Bi2InSe4Cl (C2/m, No. 12) / GGA-PBEsol / E_f -0.5 eV/atom